Calculated properties

| Formula | Space group | measured | Functional | Remark | Formation energy [eV per atom] |
|---|---|---|---|---|---|
| PbZnTe$_2$ | No. 156 | - | PBE+D3 | - | -0.37 |
| MgSnO$_2$ | No. 99 | - | SevenNet-l3i5 (machine-learned potential) | doubtful: it includes the strain energy of another functional's geometry | -1.75 |
| Mg$_2$GeHfO$_6$ | No. 146 | - | DFT-r2SCAN | - | -2.85 |
| Pb$_2$ZrTiO$_6$ | No. 160 | - | DFT-PBEsol | - | -2.49 |
| NaAlSiO4 | P63 | NaAlSiO4 (nepheline, P63): formation enthalpy -2092.1 kJ/mol (298 K, from the elements, adjusted for consistency with phase equilibria) | DFT-r2SCAN | - | -2.99 |
| NbTa$_5$IrPt | No. 25 | - | DFT-r2SCAN | - | -0.50 |
| Mo$_3$VS$_8$ | No. 44 | - | vdW-DF | doubtful: it includes the strain energy of another functional's geometry | -0.96 |
| NbV$_2$MoO$_6$ | No. 146 | - | DFT-PBEsol | doubtful | -2.16 |